Calculated properties

## Al(C2H5)2 adsorbed on Al-terminated Ni2Al3(10-11)
rev-vdW-DF2 results
shortest bond between an Al atom of the adsorbate and an Al atom of the surface: 2.65 angstrom
shortest C–Al bond length between adsorbate and surface: 2.26 angstrom
longest Al–C bond in the adsorbed species: 2.16 angstrom
d_C–C of the adsorbed species: 1.53 angstrom